DFT results

Formula, Space group, Functional, Remark, Result
Fe3N8Sr8, "C2/m, No. 12", r2SCAN, -, Sr 4d PDOS at E_F (states/eV/Sr atom) 0.16; Fe 3d PDOS at E_F (states/eV/Fe atom) 0.36; N 2p PDOS at E_F (states/eV/N atom) 0.12
MgNiSi3, "Cmmm, No. 65", r2SCAN, elastically unstable, mass density 3.63 g/cm³
Au3Bi4, "C2/m, No. 12", r2SCAN+rVV10, -, ρλ along the worst axis 15.6 ×10⁻¹⁶ Ω m²
Ca2PPd6Si, "Pmmn, No. 59", r2SCAN, -, mean interband ε″ (800–2500 nm) 26
BTe2Ti6, "P-62m, No. 189", r2SCAN, -, mean atoms-in-molecules (AIM) charge on Ti 0.93 e; mean atoms-in-molecules (AIM) charge on B -2.18 e; mean atoms-in-molecules (AIM) charge on Te -1.71 e
InRhTb4, "F-43m, No. 216", r2SCAN, -, optical reflectivity R at 450 nm 56 %; optical reflectivity R at 550 nm 51 %; optical reflectivity R at 633 nm 45 %; optical reflectivity R at 650 nm 45 %
Al6AuLa, "P4/mmm, No. 123", r2SCAN, "metallic, and in good metals electrons carry most of the heat", Pugh ratio (K/G) 1.91; longitudinal speed of sound 5.32 km/s; transverse speed of sound 2.95 km/s; average sound speed v_avg 3.29 km/s; T_Debye 360 K; minimum lattice thermal conductivity 0.84 W/m·K
In3SZr5, "P63/mcm, No. 193", r2SCAN, -, mean atoms-in-molecules (AIM) charge on Zr 1.21 e; mean atoms-in-molecules (AIM) charge on In -1.50 e; mean atoms-in-molecules (AIM) charge on S -1.54 e
Sc2NiSn6, Cmmm, r2SCAN, -, shear modulus G 44.4 GPa; E-modulus 111 GPa; ν 0.25; mass density 7.09 g/cm³; hydrostatic bulk modulus 73.1 GPa; universal anisotropy index (5G_V/G_R + K_V/K_R − 6) 0.15
CdSeO4·H2O, P21/c, r2SCAN shifted to the HSE06 gap, -, principal index of refraction at λ = 589 nm with vibration direction 9° from c 1.71; n_b(589 nm) 1.74; refractive index at 589 nm for light polarized almost perpendicular to the bc plane 1.78
Y4Pd12Zn, Im-3m, r2SCAN, -, principal component of the electric field gradient at the yttrium site 0.35 ×10²¹ V/m²; EFG asymmetry parameter η at the Y site 0.00; principal component of the electric field gradient at the zinc site 0.00 ×10²¹ V/m²
C12H9Cl4NO2, "P-1, No. 2", r2SCAN+rVV10 shifted to the HSE06 gap, -, 589 nm refractive index along an indicatrix axis inclined at 50° to a 1.56; principal index of refraction at λ = 589 nm with vibration direction 34° from c 2.00; refractive index for 589 nm light polarised at an angle of 36° to the b-axis 2.07